LAK on r2SCAN geometries run on amorphous InGaZnO4, O atom (bonded to 1 In, 1 Ga and 1 Zn; 2.67 Å from the defect) at an O vacancy holding one H (charge -1; as H on metal; the missing O was bonded to 1 In, 1 Ga and 2 Zn; nearest metals Zn at 1.9 Å, Zn at 2.1 Å, In at 2.7 Å, Ga at 2.7 Å and Zn at 3.1 Å) (remark: such values missed their lab check; a learned potential made the glass; metals trap two of the electrons, and in HSE06 such forms are almost never as stable as charge +1) finished: ¹⁷O C_Q = 4.64 MHz
r2SCAN+rVV10 on rev-vdW-DF2 geometries run on α-quartz SiO2(0001) with 9.7 geminal silanols per nm², ordered monolayer of the aminosilane C15H35NSi (O-H* + R-SiMe2(NMe2) → O-SiMe2R* + HNMe2, R = undecyl), 3.25 molecules per nm², 2 per cell (remark: not checked against measurements) finished: ΔE_rxn per molecule (vs uncoated surface + gas, negative if favourable) = -0.93 eV